Calculated properties

- zinc-blende CdSe [F-43m], +3% uniaxial strain along [110], other dimensions held: N12 computed direct band gap 0.466 eV [experiment: unstrained CdSe (sphalerite, F-43m): band gap = 1.7 eV (300 K, direct)]
- LiAg2AlF6 [Fm-3m]: MS0 ΔH_f -2.43 eV/atom
- CsRbHgTe [F-43m, no. 216]: B3LYP computed direct band gap 2.996 eV, median optical transition energy 4.112 eV
- normal spinel MgAl2O4, -3% (110) biaxial strain, out-of-plane dimension fixed: DSH computed bandgap 9.61 eV
- Ga4TeS3 [P3m1, no. 156], -2.25% equibiaxial strain in (0001): HSE06+D3(BJ) cell volume per atom 21.9 Å^3/atom
- Rh3Zn2Sb [P-3m1, no. 164], uniaxial ε_[11-20] = +3%, ε_⊥ = 0: DFT (PBEsol) (remark: without LO-TO splitting) ω_max(Γ) 201 cm-1
- Al2SSe2 [Imm2]: DFT (r2SCAN) ΔH_f -1.08 eV/atom
- SrAgSi3 [I4mm, no. 107], -1.2% equibiaxial strain in (110): DFT (PBEsol) computed bandgap 0.00 eV